Simulation summary

Q: What does an optimally tuned hybrid (PBE-based) give for CsAlTe2 [I4/mcm]?
A: The optimally tuned short-range exact-exchange fraction is 38.9 % and the Wannier function spread (tuning orbital) is 3.36 Å².

Task: estimate the an optimally tuned hybrid (PBE-based) result for chalcopyrite InGaP2 [I-42d].
Answer: optimally tuned short-range exact-exchange fraction 22.2 % and Wannier function spread (tuning orbital) 3.79 Å²

Q: What does an optimally tuned hybrid (PBE-based) give for chalcopyrite CuAlS$_{2}$?
A: The optimally tuned short-range exact-exchange fraction is 25.9 % and the Wannier function spread (tuning orbital) is 3.02 Å².

Q: What does an optimally tuned hybrid (PBE-based) give for K$_{2}$AuAsS$_{4}$ [P2$_{1}$/m, no. 11]?
A: The optimally tuned short-range exact-exchange fraction is 36.1 % and the Wannier function spread (tuning orbital) is 1.99 Å².